Simulation summary

K2LaBiS4 (P2/m, no. 10) was studied in r²SCAN+rVV10, where its distance to the next valence band equals 0.43 eV.
Within r²SCAN, Mg6PdZn (I4/mmm, no. 139) is found to have a mean Bader charge (Mg) of 0.82 e, a mean Bader charge (Pd) of -3.15 e and a mean Bader charge (Zn) of -1.80 e.
Within r²SCAN+rVV10, Mg2Al2Te2S3 (P-3m1, no. 164) is found to have an electron density of states mass of 0.97 m_e, an effective density of conduction states at 300 K of 2.4e+19 per cm³, a distance to the next conduction band of 0.08 eV, a hole mass of 0.79 m_e, a hole density of states mass of 1.6 m_e and an effective density of valence states at 300 K of 5e+19 per cm³.
ordered TiPtGe0.5Si0.5 (Pm, no. 6) was studied in r²SCAN, where its electrons per atom (filled shells, Ge 4p) equals 3.2, its band centre from the valence band top (filled shells, Ge 4p) equals -3.00 eV, its electrons per atom (filled shells, Si 3p) equals 3.1 and its band centre from the valence band top (filled shells, Si 3p) equals -3.07 eV.
Y2Au3Al4Si (P-4m2, no. 115) was studied in r²SCAN, where its reflectance (450 nm) equals 52 %, its reflectance (550 nm) equals 52 %, its reflectance (633 nm) equals 51 % and its reflectance (650 nm) equals 51 %.
Within r²SCAN+rVV10, KInSe (Cmcm) is found to have a volume of 31 Å³/atom.
Within r²SCAN+rVV10 shifted to the HSE06 gap, SnSb2F8 (C2/m, no. 12) is found to have a refractive index at 589 nm (at 39° from c) of 1.73, a refractive index at 589 nm (along b) of 1.79 and a refractive index at 589 nm (at 25° from a) of 1.83.
Within r²SCAN, kappa-phase Zr9Mo4Fe is found to have a nearest neighbours (Zr–Fe) of 2.58 Å, a nearest neighbours (Mo–Mo) of 2.68 Å and a nearest neighbours (Zr–Mo) of 2.93 Å.
Y3NbPt12 (P4/mmm, no. 123) was studied in r²SCAN, where its unscreened plasma energy of free electrons equals 3.46 eV, its lowest plasmon equals 12.90 eV, its sunlight absorbed by an opaque piece equals 43 %, its daylight through a 10 nm film equals 12 %, its width of hyperbolic range equals 0.00 eV and its mean interband ε2 from 800 to 2500 nm equals 22.
Bi2OSe2 (Cmc21) was studied in HSE06, where its calculated band gap equals 1.6 eV.
Within r²SCAN, ordered Mg0.75Zn0.25S (P-43m, no. 215) is found to have a mean Bader charge (Mg) of 1.67 e, a mean Bader charge (Zn) of 0.98 e and a mean Bader charge (S) of -1.50 e.
Within r²SCAN, Mg6Rh2Au (P-3m1, no. 164) is found to have a states at the Fermi level of 0.45 per eV per atom.
CaAu2F8 (Pnnm) was studied in r²SCAN, where its volume equals 16 Å³/atom.
Within r²SCAN+rVV10, SrIrGe (P4/nmm, no. 129) is found to have a mean Bader charge (Sr) of 1.24 e, a mean Bader charge (Ir) of -0.86 e and a mean Bader charge (Ge) of -0.37 e.
Within r²SCAN, MnCo3C (Pm-3m, no. 221) is found to have an elastic constant (C11) of 348 GPa, an elastic constant (C12) of 144 GPa and an elastic constant (C44) of 84.6 GPa.
Sb5Se8 (F-43m, no. 216) was studied in r²SCAN+rVV10, where its plasma frequency equals 1.12 eV, its rms Fermi velocity equals 1.82 ×10⁵ m/s and its resistivity times mean free path equals 74.0 ×10⁻¹⁶ Ω m².